formula  symmetry  case  functional  result
Ga3InP2Sb2  Cmm2, No. 35  uniaxial strain ε = +3% along [100]  r²SCAN  longest distance from Sb to its first shell of neighbours 2.756 Å; mean transverse strain -0.699 %
Al3As3BSb  Amm2, No. 38  uniaxial strain ε = -1% along [001]  HSE06  longest distance from Sb to its first shell of neighbours 2.645 Å; mean transverse strain 0.310 %
Cl8OPSb  Pnma, No. 62  -  r2SCAN+D3(BJ)  longest distance from Sb to its first shell of neighbours 2.391 Å
La4PSbAs2  Cmmm  -  r²SCAN  longest distance from Sb to its first shell of neighbours 3.211 Å
Sb2S7  P-1  -2% biaxial strain in the (001) plane  r2SCAN+D3(BJ)  longest distance from Sb to its first shell of neighbours 2.582 Å